DFT results

According to r²SCAN, orthorhombic intermetallic SrIn (space group #43) has a shortest In–In bond length of 3.11 Å and a shortest Sr–In distance of 3.35 Å. According to r²SCAN+rVV10, rhombohedral Mn$_3$PS$_8$ (space group #166) has a shortest P–S distance of 2.29 Å and a shortest Mn–S distance of 2.32 Å. According to r²SCAN, monoclinic calcium zinc oxide Ca$_5$ZnO$_6$ (space group #12) has a shortest Zn–O distance of 2.27 Å and a shortest Ca–O distance of 2.34 Å. According to r²SCAN+U, monoclinic MoO$_2$F (space group #8) has a shortest Mo–O distance of 1.79 Å and a shortest Mo–F distance of 2.07 Å. According to r²SCAN, olivine-type NaSmGeO$_4$ has a shortest Ge–O distance of 1.73 Å, a shortest Sm–O distance of 2.28 Å and a shortest Na–O distance of 2.40 Å. According to r²SCAN, gittinsite (CaZrSi$_2$O$_7$) has a shortest Si–O distance of 1.61 Å, a shortest Zr–O distance of 2.08 Å and a shortest Ca–O distance of 2.28 Å. At the r²SCAN+rVV10 level, Cu2HgSnTe3S (space group No. 8) shows a shortest Cu–S distance of 2.27 Å, a shortest Sn–S distance of 2.49 Å, a shortest Cu–Te distance of 2.56 Å and a shortest Hg–S distance of 2.63 Å. According to r²SCAN, NaGaO2 (space group Pna21) has a shortest Ga–O distance of 1.84 Å and a shortest Na–O distance of 2.28 Å. According to r²SCAN+U, tetragonal FeSnSbO$_6$ (space group #102) has a shortest Sb–O distance of 1.98 Å, a shortest Fe–O distance of 2.02 Å and a shortest Sn–O distance of 2.05 Å. At the r²SCAN level, monoclinic Ag$_2$HgSiSeS$_3$ (space group #8) shows a shortest Si–S distance of 2.13 Å, a shortest Si–Se distance of 2.30 Å, a shortest Ag–S distance of 2.52 Å and a shortest Hg–Se distance of 2.62 Å. At the r²SCAN level, trigonal strontium magnesium phosphide SrMg$_2$P$_2$ (space group #164) shows a shortest Mg–P distance of 2.60 Å and a shortest Sr–P distance of 3.14 Å. According to r²SCAN+U, LiNbO3-type LiUO$_3$ has a shortest Li–O distance of 1.94 Å and a shortest U–O distance of 2.16 Å. At the r²SCAN level, tetragonal holmium copper phosphide HoCuP$_2$ (space group #129) shows a shortest Cu–P distance of 2.38 Å, a shortest P–P bond length of 2.61 Å and a shortest Ho–P distance of 2.84 Å. At the r²SCAN+rVV10 level, rhombohedral thallium yttrium selenide TlYSe$_2$ (space group #166) shows a shortest Y–Se distance of 2.87 Å and a shortest Tl–Se distance of 3.29 Å. According to r²SCAN+rVV10, InSbSe4 (space group P2/m) has a shortest Sb–Se distance of 2.68 Å and a shortest In–Se distance of 2.74 Å. According to r²SCAN, cubic V$_4$SiTe$_4$S$_4$ (space group #216) has a shortest V–S distance of 2.31 Å and a shortest Si–Te distance of 2.50 Å. At the r²SCAN level, cubic intermetallic YbIn (space group #221) shows a shortest Yb–In distance of 3.27 Å. According to r²SCAN+U, tetragonal barium vanadium oxide Ba$_2$VO$_4$ (space group #139) has a shortest V–O distance of 1.88 Å and a shortest Ba–O distance of 2.73 Å. According to r²SCAN+U, ZnFeSi2O6 (space group C2/c) has a shortest Si–O distance of 1.61 Å, a shortest Zn–O distance of 1.90 Å and a shortest Fe–O distance of 2.03 Å. According to r²SCAN, monoclinic KBPO$_4$F (space group #9) has a shortest B–F distance of 1.42 Å, a shortest B–O distance of 1.45 Å, a shortest P–O distance of 1.48 Å and a shortest K–F distance of 2.68 Å. According to r²SCAN, Ba2MgO3 (space group C2/c) has a shortest Mg–O distance of 1.94 Å and a shortest Ba–O distance of 2.63 Å. According to r²SCAN, triclinic Cs$_2$Al$_2$O(AsO$_4$)$_2$ (space group #2) has a shortest As–O distance of 1.64 Å, a shortest Al–O distance of 1.69 Å and a shortest Cs–O distance of 3.00 Å. According to r²SCAN+rVV10, rhombohedral barium strontium telluride Ba$_4$SrTe$_5$ (space group #166) has a shortest Sr–Te distance of 3.38 Å and a shortest Ba–Te distance of 3.50 Å. At the r²SCAN+rVV10 level, orthorhombic Rb$_2$SiAs$_2$ (space group #72) shows a shortest Si–As distance of 2.38 Å and a shortest Rb–As distance of 3.50 Å. At the r²SCAN level, hexagonal lanthanum cobalt indium sulfide La$_3$CoInS$_7$ (space group #173) shows a shortest In–S distance of 2.40 Å, a shortest Co–S distance of 2.47 Å and a shortest La–S distance of 2.88 Å. According to r²SCAN, monoclinic vanadium oxide V$_2$O$_5$ (space group #9) has a shortest V–O distance of 1.57 Å. According to r²SCAN, cubic strontium silver fluoride SrAg$_4$F$_{12}$ (space group #229) has a shortest Ag–F distance of 2.10 Å and a shortest Sr–F distance of 2.72 Å. At the r²SCAN level, B35 FeGe shows a shortest Fe–Fe bond length of 2.49 Å and a shortest Fe–Ge distance of 2.49 Å. At the r²SCAN+U level, monoclinic NaV(SO$_4$)$_2$ (space group #12) shows a shortest S–O distance of 1.44 Å, a shortest V–O distance of 2.00 Å and a shortest Na–O distance of 2.38 Å. According to r²SCAN+U, trigonal MnAs$_2$O$_6$ (space group #162) has a shortest As–O distance of 1.83 Å and a shortest Mn–O distance of 2.22 Å. At the r²SCAN level, tetragonal Sr(NH$_2$)$_2$ (space group #141) shows a shortest N–H distance of 1.02 Å and a shortest Sr–N distance of 2.62 Å. At the r²SCAN+U level, NaFe(SeO4)2 (space group C2/m) shows a shortest Se–O distance of 1.60 Å, a shortest Fe–O distance of 1.97 Å and a shortest Na–O distance of 2.38 Å.